{"formula": "trigonal In5GaP6", "sg": "P3m1", "case": "neutral interstitial In (In_i), 36-site supercell", "xc": "PBEsol", "remark": "doubtful", "total spin moment per cell [μB]": 0.023, "highest spin moment of any atom [μB]": 0.002}
{"formula": "monoclinic HfSSe", "sg": "P2/m", "case": "Nb atom occupying a Hf lattice site (Nb_Hf) (next to 4 S and 2 Se), at -3% equibiaxial strain parallel to the (100) plane ({0001} in the hexagonal setting), 1 of every 8 replaced", "xc": "LDA", "remark": "doubtful", "total spin moment per cell [μB]": 0.255, "highest spin moment of any atom [μB]": 0.063}
{"formula": "trigonal MoVSeTe3", "sg": "P3m1", "case": "neutral vacancy on the vanadium sublattice (v_V), 24-site supercell", "xc": "rev-vdW-DF2", "remark": "doubtful", "total spin moment per cell [μB]": 0.000}
{"formula": "rhombohedral ordered PbS0.5Se0.5", "sg": "R-3m", "case": "neutral Pb-on-Se antisite defect (Pb_Se), 28-site supercell", "xc": "LDA", "total spin moment per cell [μB]": 0.003, "highest spin moment of any atom [μB]": 0.001}
{"formula": "rhombohedral Y2ScGaN4", "sg": "R3m", "case": "neutral vacancy on the Y sublattice (V_Y) (site 1 of 2), 32-site supercell", "xc": "r2SCAN+D3(BJ)", "remark": "doubtful: the moment doesn't fit the electron count, so bands are partly filled on this k-mesh", "total spin moment per cell [μB]": 2.462, "highest spin moment of any atom [μB]": 0.271}
{"formula": "vacancy-ordered double perovskite Cs2SnBr6", "sg": "Fm-3m", "case": "Se substituting for Br, 4.17% Se", "xc": "PBE+D3(BJ)", "total spin moment per cell [μB]": 1, "highest spin moment of any atom [μB]": 0.835}
{"formula": "orthorhombic ordered Mg0.25Zn0.75F2", "sg": "Immm", "case": "neutral vacancy on the F sublattice (V_F) (site 1 of 3), 36-site supercell", "xc": "r2SCAN", "total spin moment per cell [μB]": 1, "highest spin moment of any atom [μB]": 0.050}
{"formula": "rhombohedral ordered Ga1.5Al0.5O3", "sg": "R3", "case": "Zn atom occupying a Ga lattice site (Zn_Ga) (site 1 of 3), substitution level 1/12", "xc": "r2SCAN+rVV10", "total spin moment per cell [μB]": 1, "highest spin moment of any atom [μB]": 0.126}
{"formula": "cubic ordered Na0.5Li1.5S", "sg": "Fd-3m", "case": "neutral O interstitial defect (O_i), 24-site supercell", "xc": "r2SCAN", "total spin moment per cell [μB]": 2, "highest spin moment of any atom [μB]": 0.378}
{"formula": "B1 strontium monotelluride", "case": "Sb atom occupying a Te lattice site (Sb_Te), substitution level 1/16", "xc": "LDA", "remark": "doubtful", "total spin moment per cell [μB]": 0.222, "highest spin moment of any atom [μB]": 0.123}
{"formula": "rhombohedral caesium manganese chloride", "sg": "R3m", "case": "neutral vacancy on the Cs sublattice (V_Cs) (site 3 of 3), 30-site supercell", "xc": "PBEsol", "total spin moment per cell [μB]": 9.001, "highest spin moment of any atom [μB]": 4.320}
{"formula": "zirconium(IV) molybdate", "case": "Nb atom occupying a Mo lattice site (Nb_Mo) in a sheet, 25% Nb doping", "xc": "LAK", "total spin moment per cell [μB]": 1}